Computed values

r2SCAN+rVV10//rev-vdW-DF2 gives SiH₂I₂* → SiHI₂* + H* on F-precovered, Si-terminated tetragonal MoSi₂(112) (14.5 F/nm²) (in-plane cell area 1.24 nm²) (remark: the same calculation in rev-vdW-DF2 missed its lab check on clean surfaces' barriers; the layer has a lower arrangement that the search missed; the surface itself rearranges; the layer rearranges into a higher form than its reference, and a lower one may exist; may include a further rebuilding of the surface; the clean surface was searched harder than the layer; it binds differently on the clean surface) an energy of the transition state less that on the clean surface, both relative to the gas of 1.14 eV.

RPBE//rev-vdW-DF2 predicts that the reaction Rh(CH2CHCHCH2)(Cp)* → Rh(Cp)* + CH2CHCHCH2* on Rh(111) precovered with 10.2 O per nm² (in-plane cell area 1.57 nm²) (remark: DFT didn't follow the whole path; the clean surface's value is doubtful; it binds differently on the clean surface; the top lies below the separated reactants or products) has an energy of the transition state less that on the clean surface, both relative to the gas of 0.95 eV.

rev-vdW-DF2 predicts that the reaction MoO2(acac)2* → MoO2(CH3C(O)CHC(CH2)O)(acac)* + H* on Mo(321) precovered with 9.0 NH per nm² (1.67 nm² cell, acac: acetylacetonate) (remark: this method missed its lab check on clean surfaces' barriers; the layer rearranges into a higher form than its reference, and a lower one may exist; the search may have missed a lower arrangement of the layer; the clean surface was searched harder than the layer; it binds differently on the clean surface) has an energy of the transition state less that on the clean surface, both relative to the gas of 3.24 eV.

optB88-vdW//rev-vdW-DF2 gives the Ru(acac)2(CO)₂* → Ru(acac)(CO)₂* + acac* step on Ru(0001) with 7.5 O per 100 Å² preadsorbed (1.59 nm² cell, acac: acetylacetonate) (remark: the same calculation in rev-vdW-DF2 missed its lab check on clean surfaces' barriers; only an estimate, as no saddle converged; the clean surface's value is doubtful) an energy of the transition state less that on the clean surface, both relative to the gas of 0.96 eV.